Computed values

Task: estimate the DD-RSH-CAM result for vanadium at the B position in h-BN (space group P63/mmc).
Answer: shortest V–N bond length, q = -1 1.94 Å, magnitude of the V displacement from its lattice site for defect charge -1 1.19 Å, shortest V–N bond length, q = -2 1.93 Å and magnitude of the V displacement from its lattice site for defect charge -2 1.12 Å

Q: What does DFT-HSE06 give for vanadium at the Al position in Al7BN8 (space group Cm) (ordered alloy, Wyckoff position 4b, coordinated by 4 N at an average distance of 1.90 Å)?
A: The shortest V–N bond length, q = -1 is 2.02 Å, the magnitude of the V displacement from its lattice site for defect charge -1 is 0.21 Å, the shortest V–N bond length, q = -2 is 2.02 Å and the magnitude of the V displacement from its lattice site for defect charge -2 is 0.30 Å.